Simulation summary

Pca2_1 ZrO2 (100) slab in vacuum (6 cation layers), c as the polar axis, adsorbate-free 1×2 supercell of area 51 Å² containing 2 In_Zr and 1 V_O, dopants in the first cation layer from the surface by one-shot HSE06 on r²SCAN+rVV10 orbitals and geometries (remark: not checked against measurements; the doped film is only metastable) => doping energy per In atom, bixbyite In2O3 source and m-ZrO2 sink 0.211 eV per In
In-Ga-Zn oxide (amorphous, 3:1:1 metal atomic ratio), O atom (bonded to 3 In and 1 Ga; 3.26 Å from the defect) at an O vacancy with one H 2.2 Å away (charge -1; as H on metal; the missing O was bonded to 2 In and 1 Zn; the metals nearest to the vacant site are In at 1.6 Å, Zn at 1.7 Å, In at 2.4 Å, Ga at 3.3 Å and In at 3.5 Å) by r2SCAN (remark: not checked against measurements; a learned potential made the glass; it may ionize in a larger cell; metals trap two of the electrons, and in HSE06 such forms are almost never as stable as charge +1; without the cell's charged background, about 0.2 eV higher per unit of positive charge; with the core hole its sign may differ) => initial-state O 1s binding energy relative to the average for oxygen in the defect-free film 0.21 eV, initial-state O 1s core-level binding energy shift relative to the same atom in the defect-free structure -0.05 eV
cleavage of SiF3-SiH2PH2 at its Si-Si bond by HF2⁻ in water, as a cluster model for phosphorus-doped silicon, 3 extra explicit H2O, [etchant] = 1 M, associative alternative to the lowest pathway found by PBE0-D3(BJ)/SMD//B3LYP-D4 (remark: this method missed its lab check; rough, as a constrained structure stands in for a saddle) => Δ‡G at 25 °C (greatest increase from the reactants or any preceding local minimum) 61.4 kJ/mol
AlRu in Pm-3m, potassium diffusion by exchange with a vacancy, substituting for Ru, as a complex with a vacant Ru site by r2SCAN (remark: not checked against measurements; may not be converged with the cell's size) => solute–vacancy binding energy (positive = attractive) 0.70 eV
GaP, O(P)–O(P) center, charge -2, C1 symmetry, local vibrational mode: the 2nd highest of 5, shared by the defect's O and O by RPBE at r²SCAN's lattice (remark: the cell may be too small) => harmonic vibrational frequency (64-site supercell, single k-point) 489 cm⁻¹
hydroxylated (111) face of MgO with fluorine in place of 13.1 of the original 13.1 bridge-bonded OH groups per square nanometer, surface unit cell of 0.92 nm² by HSE06//r²SCAN+rVV10 => VBM of the upper half of the slab vs. vacuum -8.94 eV
gas-phase ligand-exchange reaction HfHCl3 + SiH4 → HfH2Cl2 + SiH3Cl by ωB97M-V//ωB97X-D3(BJ) => κ_Eckart (highest TS, 100 °C) 1, κ_Eckart (highest TS, 200 °C) 1, κ_Eckart (highest TS, 300 °C) 1, κ_Eckart (highest TS, 400 °C) 1
a free-standing (011) film of 8 cation layers cut from polar orthorhombic (Pca21) Hf0.5Zr0.5O2, polar axis c, Hf and Zr in alternate planes, bare by LDA on r²SCAN+rVV10 geometries (remark: not checked against measurements; it may have no barrier to the lower form; only metastable) => E_vac(P+ face) − E_vac(P− face) -1.57 eV